Within GGA-PBEsol, TiMnCo4Pb2 (P4/nmm) (on the lattice of TiMnCo4Sn2) is found to have an electronic DOS in a window of about ±0.4 eV centered on the Fermi energy of 0.539 states/eV per atom, a spin polarisation of the electronic states near the Fermi level of 14.81 % and a maximum spin magnetic moment on a single atom of 3.288 μB.
Co2 Ni1 Pd1 (P21/m, #11) was studied in GGA-PBEsol, where its ΔEf equals 0.07 eV/atom.